Task: estimate the rev-vdW-DF2 result for the reaction Ir(MeCp)(cod)* → Ir(cyclo[C(CH2)CHCHCHCH])(cod)* + H* on Ir(111) precovered with 1.2 (MeCp) per nm² (1.61 nm² cell, cod: 1,5-cyclooctadiene) (remark: this method missed its lab check on clean surfaces' barriers; any barrier to entering the layer is left out).
Answer: ETS relative to the gas-phase reactant -0.29 eV

Task: estimate the r2SCAN meta-GGA result for an O atom (bonded to 1 Ga and 2 Zn at 1.81 to 1.92 Å) in amorphous multicomponent oxide with In, Ga and Zn cations in a mole ratio of 1:3:2 (pristine structure from quench run 7) (remark: such values missed their lab check; a learned potential made the glass).
Answer: ¹⁷O C_Q 5.74 MHz and electric-field-gradient (EFG) asymmetry η 0.34

Task: estimate the optB88-vdW//rev-vdW-DF2 result for the reaction Ti(N(CH3)2)2(NH3)Cl* → Ti(N(CH3)2)2(NH3)* + Cl* on N/Ti-terminated TiN(100) (remark: this method puts whole depositions too far uphill).
Answer: surface reaction energy ΔE, each adsorbate in its own cell 0.73 eV

Q: What does RPBE + Boltzmann transport give for D023 zirconium trialuminide in I4/mmm (ZrAl3 prototype, tI16) (remark: the same calculation in r2SCAN missed its lab check)?
A: The electron mean free path λ along a at 295 K, from the ρλ product and the phonon-limited resistivity is 18.2 nm, the c-axis electron mean free path at 295 K, ρλ/ρph is 17.1 nm, the electron mean free path along [100], weighted by contribution to the current, at 295 K is 19.1 nm and the λe along c (current-weighted, T = 295 K) is 18.5 nm.